Computed values

Q: What does DFT (r2SCAN) give for Li5Ti10B24 [P2/m]?
A: The energy of formation is -0.89 eV/atom.

Task: estimate the rev-vdW-DF2 result for monoclinic GeAs.
Answer: energy of formation -0.04 eV/atom

Q: What does r2SCAN+rVV10 give for Ag1 F7 Hf1 [P21]?
A: The energy of formation is -2.75 eV/atom.

Q: What does DFT (r2SCAN) give for Pt26 Sc5 Te10 [P2/m]?
A: The energy of formation is -0.70 eV/atom.

Task: estimate the DFT (r2SCAN) result for Pd4 Sc3 Y4 [Cmc21].
Answer: energy of formation -0.59 eV/atom

Task: estimate the DFT (r2SCAN) result for La3Ir2 [R-3m].
Answer: energy of formation -0.70 eV/atom

Task: estimate the DFT (r2SCAN) result for Hf2 N5 Sc2 Zr1 [I4/mmm].
Answer: energy of formation -2.06 eV/atom

Task: estimate the DFT (r2SCAN) result for As3 Cs1 Ge2 Mg2 Rh8 [P4/mmm].
Answer: energy of formation -0.57 eV/atom

Task: estimate the r2SCAN+rVV10 result for Ag1 Cl6 Rb2 Tb1 [Fm-3m].
Answer: energy of formation -2.16 eV/atom

Task: estimate the DFT (r2SCAN) result for Mo2 O12 Os1 Sr2 Tl1 [C2/c].
Answer: energy of formation -2.17 eV/atom

Q: What does DFT (r2SCAN) give for tetradymite-type Sb2Te2Se [R-3m]?
A: The energy of formation is -0.19 eV/atom.

Task: estimate the DFT (r2SCAN) result for Ga1 Ge3 Sb3 Te1 Ti4 [P-4m2].
Answer: energy of formation -0.47 eV/atom

Q: What does DFT (r2SCAN) give for As1 Ge1 Sc2 [R-3m]?
A: The energy of formation is -1.12 eV/atom.

Q: What does DFT (r2SCAN) give for Fe2Co3NiAl2 [Pn-3m]?
A: The energy of formation is -0.40 eV/atom.

Task: estimate the r2SCAN+rVV10 result for In7AlAs8 [F-43m].
Answer: energy of formation -0.38 eV/atom

Q: What does DFT (r2SCAN) give for Co2 Ge1 Mn2 Ni2 Sn1 [Pmmm]?
A: The energy of formation is -0.26 eV/atom.

Q: What does DFT (r2SCAN) give for Ir11 La2 Nd2 [P-3m1]?
A: The energy of formation is -0.54 eV/atom.

Task: estimate the HSE06+D3 result for Ge2TeI2 [R-3m].
Answer: energy of formation -0.20 eV/atom

Q: What does DFT (r2SCAN) give for Hg2 Ni1 O1 [R3m]?
A: The energy of formation is -0.35 eV/atom.

Q: What does DFT (r2SCAN) give for Ba1 Ga1 Pt1 [P-6m2]?
A: The energy of formation is -0.83 eV/atom.

Task: estimate the r2SCAN+rVV10 result for pyrite-type CdS2.
Answer: energy of formation -0.50 eV/atom

Q: What does DFT (r2SCAN) give for Hf1 Sb1 Y1 [P4/nmm]?
A: The energy of formation is -0.85 eV/atom.

Q: What does hybrid DFT (HSE06) give for rocksaline MgWN2?
A: The energy of formation is -0.95 eV/atom.

Q: What does DFT (r2SCAN) give for Ac1 N3 W1 [R3c]?
A: The energy of formation is -1.20 eV/atom.

Q: What does r2SCAN+rVV10 give for Bi2 Mg1 Te4 [Cmc21]?
A: The energy of formation is -0.46 eV/atom.

Q: What does DFT (r2SCAN) give for As1 K3 O8 V2 [P1]?
A: The energy of formation is -2.25 eV/atom.

Task: estimate the r2SCANh result for Ir15 La16 O48 Tb1 [P1].
Answer: energy of formation -2.35 eV/atom

Q: What does DFT (r2SCAN) give for B2 Co2 Si1 [Immm]?
A: The energy of formation is -0.10 eV/atom.

Task: estimate the r2SCAN+rVV10 result for Bi3 Sb1 Te2 [C2/c].
Answer: energy of formation -0.05 eV/atom

Task: estimate the r2SCAN+U result for Hf1 Mg1 Mn1 O4 [P4122].
Answer: energy of formation -3.09 eV/atom

Task: estimate the r2SCAN+rVV10 result for Ag1 Al1 As1 F1 O4 [C2/c].
Answer: energy of formation -2.04 eV/atom

When Sb (amorphous, IV, explosive) is measured, the formation enthalpy is 2.54 kcal/mol (298 K, relative to crystalline Sb III).
Task: estimate the r2SCAN+rVV10 result for A7 Sb.
Answer: energy of formation 0.00 eV/atom